compound  space group  method  bulk modulus [GPa]
IrCo3Ni  Imm2  PET-OMat-S (machine-learned potential)  155